Zr₅Al₃C(10-12) in P6₃/mcm by r²SCAN → specific surface energy 1.89 J m⁻²
OsSi₂(211) in Cmce by r²SCAN → specific surface energy 2.10 J m⁻²
Zr₅Ga₂C₃ in R-3m, Cl in an interstitial position by r²SCAN → change in the cell's net magnetic moment due to a single chlorine interstitial 0.00 Bohr magnetons
spinel MgSc₂Se₄ in Fd-3m by r²SCAN → ion-clamped dielectric constant (r²SCAN) 6.60
Ti₃CoN(131) in Cmcm by r²SCAN → specific surface energy 2.41 J m⁻²
Y₄Al₄O₁₁(112) in P1 by r²SCAN (remark: may be polar) → specific surface energy 1.57 J m⁻²
Ca3As4 in Fdd2 by DD-r²SCANH with spin-orbit coupling → DD-r²SCANH Eg(min. direct) − Eg(fundamental) 0.29 eV
Ag2HgGeTe2S2 in C2 by r²SCAN+rVV10 → average volume per atom 26.4 Å3/atom
Pt₃Te₂ in R32 by r²SCAN → elongation of the equilibrium crystal habit 1, degree of flatness of the equilibrium particle shape 1.01, fraction of the Wulff shape covered by the predominant {hkl} family 54 %, mean surface energy of the equilibrium morphology 0.668 J m⁻², formation energy of a 5 nm nanoparticle -0.148 eV per atom, Wadell sphericity of the Wulff polyhedron 0.92
Ba4Ge2O in P21/m by r²SCAN → net magnetization 0.00 μ_B/atom
Hf₃Zn₃C(111) in Fd-3m by r²SCAN → specific surface energy 2.00 J m⁻²
AcTiO3 in Pm-3m, (210) surface by r²SCAN+rVV10 → specific surface energy 1.54 J m⁻²